Simulation summary

trigonal ordered In0.75Ga0.25Se0.625S0.375 (P3m1) by MACE-MPA-0+D3(BJ) (machine-learned potential) -> polycrystalline shear modulus in the Voigt-Reuss-Hill approximation 17.57 GPa, VRH-averaged elastic modulus E 44.12 GPa, C11 75.72 GPa, C12 27.64 GPa, C13 9.02 GPa, C33 44.34 GPa
cubic KInGa2 (Fm-3m) by DFT-PBEsol -> polycrystalline shear modulus in the Voigt-Reuss-Hill approximation 10.58 GPa, VRH-averaged elastic modulus E 28.67 GPa, C11 50.26 GPa, C12 24.27 GPa, C44 9.22 GPa, highest Γ-point phonon frequency of the simulation cell 182.6 1/cm